First-principles data

When a two-dimensional crystal of monoclinic SnPtS3Se in No. 8 (3L) is calculated with LDA (remark: doubtful), the valence band maximum below the vacuum level is 6.36 eV.
We ran r2SCAN+SOC on the (111) surface plane of cubic Sr2Ca6Ir in No. 225 (film 13.0 angstroms in thickness) and found that its work function φ is 2.74 eV.